First-principles data

H2PO4⁻ attack on a Ti(OH)3-OTi(OH)3 cluster representing TiO2 with Ti–O bond rupture in aqueous medium, +3 explicit H₂O, c(etchant) = 1 mol/L, metal first coordinates the entering group, alternative to the most favorable path found; LC-ωPBE-D3(BJ)/SMD//B3LYP-D4 (remark: this method missed its lab check; the metal has fewer neighbors than in many solids, so may react far more easily than its film; the metal may hold too few waters; ωB97M-V's barriers on metals are below measured ones; forms with a further bridge, which can be much lower, were left out); Gibbs energy barrier at 25 °C (largest rise from the reactants or any minimum reached first): 59.3 kJ/mol
gaseous BCl3(NHMe2)⁻, doublet, in loosely held pieces, anion of: trichloro(dimethylamine)boron; ωB97X-D3(BJ) (remark: the ion is at best metastable); shortest B-Cl distance: 1.845 Å; B-N distance: 3.345 Å
cubic GaP, As-on-Ga substitution, defect charge q = 0, n_def = 1 × 10^20 cm^-3, T = 300 K, RTA solution; HSE06 (partly with r²SCAN force constants) + T-matrix and Boltzmann transport (remark: the same calculation in r2SCAN missed its lab check; from a small supercell, whose images affect the defect strongly; the force constants are rough); phonon frequency (below which 50% of the heat is carried): 2.3 THz; phonon mean free path (below which 50% of the heat is carried): 110 nm
heavily Se-doped GaN (P6₃mc) at a doping level of 6.1×10²⁰ cm⁻³ (1.39% of N replaced), neutral dopants on a regular lattice, r2SCAN cell of the dopant-free crystal, SOC off; DFT-r2SCAN (remark: not checked against measurements); band velocity relative to the undoped band's (corrected for the array's band folding, at the Fermi surface): 0.99; spectral weight kept by the unfolded band (at the Fermi surface): 97 %; share of the band on Se (at the Fermi surface): 0.5 %; share of the band on the replaced atom before doping (at the Fermi surface): 0.9 %
SiHF3 on tetragonal WSi2(112) with Si termination; detailed balance with unit sticking on optB88-vdW//rev-vdW-DF2 (remark: the same calculation in rev-vdW-DF2 missed its lab check on binding energies); log10 of the desorption rate constant in s⁻¹ (200 °C): 12.5; log10 of the desorption rate constant in s⁻¹ (300 °C): 12.9; log10 of the desorption rate constant in s⁻¹ (400 °C): 13.1
ZrAl [Cmcm], interstitial Zr, in an open site, not as a dumbbell, lowest such form found; PBEsol + dilute-defect thermodynamics with r²SCAN vibrations (remark: not checked against measurements); log10 of the equilibrium concentration per lattice site at 400 °C (stoichiometric crystal): -24.6; log10 of the equilibrium concentration per lattice site at 400 °C (0.2 at.% excess Al): -27.4; log10 of the equilibrium concentration per lattice site at 400 °C (0.2 at.% excess Zr): -21.7
elementary step Si3H8* → SiH3SiHSiH3* + H* at the Co/Si-terminated (110) surface of CoSi2; harmonic transition-state theory on RPBE//rev-vdW-DF2 (remark: an adsorbate has partly split; a lower path, on which other bonds change too, may exist; it probably has a faster way to split; only an estimate, as no saddle converged; a reactant or product has no intact minimum); log10 of the backward rate constant in s⁻¹ (300 °C, per site at unit coverages): 2.1
m-ZrO2, Mo-on-Zr substitution, spin magnetic moments of 0 and 1 μB in charge states +2 and +1, respectively; DFT-HSE06; transition level above valence band (+2/+1): 2.11 eV; transition level below conduction band (+2/+1): 3.18 eV
clean (111) surface of rhodium, O atom (bonded to H and C, and to Rh of the surface) of intact adsorbed MeOH, surface concentration Γ = 1.01 nm⁻²; r²SCAN+rVV10; bond length O-H: 0.97 Å; bond length O-C: 1.44 Å; bond length O-Rh (to the surface): 2.21 Å; height above the adsorbate-free surface's top heavy atom: 2.3 Å
Si2Cl6 adsorbed on Si-terminated ZrSi2(021) (axes c < a < b); detailed balance with unit sticking on r²SCAN+rVV10//rev-vdW-DF2 (remark: the same calculation in rev-vdW-DF2 missed its lab check on binding energies); log10 of the desorption rate constant in s⁻¹ (200 °C): 11.9; log10 of the desorption rate constant in s⁻¹ (300 °C): 12.7; log10 of the desorption rate constant in s⁻¹ (400 °C): 13.3
aqueous [Sn(HO2)(OH)5]²⁻ ion, octahedral, singlet, ligand bound by 1 O, protonated at O; ligand, in any protonation state: peroxide; ωB97M-V/SMD//B3LYP-D4 with 12 explicit outer waters; total intrinsic atomic orbital charge on the outer waters: -0.73 e
gas-phase dissociation c-C4H8⁺ → C4H7⁺ (SMILES [CH]1CCC1) + H, parent molecule: cyclobutane; ωB97M-V//ωB97X-D3(BJ) (remark: not checked against measurements); dissociation energy at 0 K: 1.45 eV
H-adsorbed Ni(110) (θ = 23.6 H/nm², initially adsorbate-free surface), 0.68 nm² surface cell; RPBE//r²SCAN+rVV10 (remark: its electronic state is in doubt; r2SCAN+rVV10 missed its lab check on level shifts); work function: 5.40 eV; change in work function from the unmodified surface: 1.09 eV
clean W(110) vs. amorphous HfO2 with 6.7 OH/nm², initial uptake of tetrakis(dimethylamido)hafnium after the inhibitor thiophene (100 Pa; a full layer wherever it stays), p_precursor = 10 Pa; transition-state theory on r²SCAN+rVV10 (no better than guessing on published processes) (remark: this method missed its lab check on sticking probabilities; first steps on ideal surfaces, not a film's selectivity; one patch of a glass that a learned potential made; this approach missed its lab check on selectivity; uptake on W(110) is rough); log10 of the uptake rate on W(110) over that on HfO2 (150 °C): -9.8; log10 of the uptake rate on W(110) over that on HfO2 (250 °C): -10.0; log10 of the uptake rate on W(110) over that on HfO2 (350 °C): -10.1
wurtzite-structured AlN(0001) thin film with zirconium-terminated ZrB2(0001) top and bottom electrodes shorted together, 8 cation layers, AlB2-type ZrB2 pseudomorphic to the film, single ferroelectric domain, abrupt junctions; LDA on r²SCAN+rVV10 geometries (remark: the same calculation in HSE06 missed its lab check); electron barrier (interface that the polarization points away from): 0.44 eV; electron barrier (interface that the polarization points toward): 2.49 eV; hole barrier (interface that the polarization points away from): 3.93 eV; hole barrier (interface that the polarization points toward): 1.89 eV
aqueous-phase [Ga(C4H5O6)(H2O)5]2+, octahedral, singlet, ligand bound by 1 carboxyl O, protonated at alcohol O ×2 and carboxyl O; ligand, in any protonation state: L-tartrate; B3LYP-D4/C-PCM with no outer waters; O-H bond length of the most positive H: 0.974 Å; zero-point energy: 608.4 kJ/mol; coordination number of Ga: 6
CCHCHCO* → CCCHCO* + H* on Mo(110); rev-vdW-DF2 (remark: this method missed its lab check); activation barrier from the adsorbed reactant: 1.09 eV
wet-etch step in which HF and H3O⁺ in water jointly break the Si-O bond of the SiO2 cluster model SiF3-OSi(OH)2F, 3 extra explicit H2O, [preassociated etchant] = 1 M, associative mechanism; r²SCAN-D4/SMD//B3LYP-D4 (remark: this method missed its lab check; in ωB97M-V/SMD it lies below a neighboring minimum, so is no barrier from that side); Gibbs energy of the third transition state relative to the separated reactants (H transfer, 25 °C): 16.2 kJ/mol; Gibbs energy of the fourth transition state relative to the separated reactants (Si-O breaks, 25 °C): 33.7 kJ/mol
InGaZnO4 (amorphous), O atom (bonded to 1 In and 3 Zn; 3.98 Å from the defect) at an O vacancy (charge +2; the missing O was bonded to 2 In and 2 Zn; nearest metals Zn at 2.2 Å, In at 2.3 Å, In at 2.4 Å, Zn at 2.5 Å and Zn at 3.4 Å); DFT-r2SCAN (remark: not checked against measurements; a learned potential made the glass; without the cell's charged background, about 0.2 eV higher per unit of positive charge; with the core hole its sign may differ); initial-state O 1s binding-energy shift (relative to its element's mean in the defect-free film): 0.16 eV; initial-state O 1s binding-energy shift (relative to the same atom without the defect): -0.05 eV
a-Al2O3 functionalized with OH at 7.2 groups/nm², O atom (bonded to H and C; donating an H bond to O) of intact adsorbed HCOOH, surface concentration Γ = 0.90 nm⁻²; r²SCAN on r²SCAN+rVV10 geometries (remark: one small patch, and a learned potential made the glass; the surface is metastable, as it has a lower form; at best metastable, as a reacted form is lower; less sure, as electrons probably drifted into a level that the hole pulls down); Bader charge of O (with the core hole, counting its charge): -0.71 e; adsorbate's gain of Bader electrons with the core hole (which overstates the charge transfer): 0.16
C [Fd-3m], Mo on C's site, charge +1, 1 unpaired electron, no free-carrier scattering; PBEsol (partly with r²SCAN force constants) + T-matrix and Boltzmann transport (remark: the same calculation in r2SCAN missed its lab check on dopants that give free carriers; leaves out scattering by the defect's spin or reorientation; rough, as its electronic state depends on the k-points; sensitive to a small gap between the defect's levels); lattice thermal conductivity at 300 K (1e17 defects/cm³): 2230 W/(m K); lattice thermal conductivity at 300 K (1e18 defects/cm³): 1990 W/(m K); lattice thermal conductivity at 300 K (1e19 defects/cm³): 1190 W/(m K); lattice thermal conductivity at 300 K (1e20 defects/cm³): 316 W/(m K)
Si-I, Fe at an interstitial site complexed with H at an interstitial site, charge +2, spin 3/2, about Cs symmetry, nucleus: Si with 4 Si at 2.35 to 2.41 Å and 1 Fe at 2.77 Å, 2.77 Å from the atom with the most spin, mean of 2 alike; DFT-HSE06 (remark: the isotropic part lacks core polarization); principal ²⁹Si hyperfine value (smallest in size): -4.65 MHz; principal ²⁹Si hyperfine value (middle in size): -5.11 MHz; principal ²⁹Si hyperfine value (largest in size): -6.13 MHz
monoclinic HfO2, Mo-on-Hf substitution, charge -2, spin 1, about C1 symmetry, nucleus: O with 3 Hf at 2.11 to 2.19 Å and 1 Mo at 2.36 Å, 2.36 Å from the atom with the most spin; DFT-HSE06 (remark: this charge is never the stable one); net p spin on the atom (in its PAW sphere): 0.008 electrons
non-crystalline In–Ga–Zn oxide with [In]:[Ga]:[Zn] = 1:3:6, Zn atom (bonded to 3 O; to 4 O without the defect; 3.45 Å from the defect) at interstitial H (charge -1; as a hydroxyl; nearest metals Zn at 2.4 Å, Zn at 2.4 Å, In at 2.6 Å, Zn at 2.7 Å and Zn at 2.7 Å); DFT-r2SCAN (remark: such values missed their lab check; a learned potential made the glass; metals trap two of the electrons, and in HSE06 such forms are almost never as stable as charge +1); quadrupole coupling C_Q of ⁶⁷Zn: 14.4 MHz; field-gradient asymmetry η: 0.25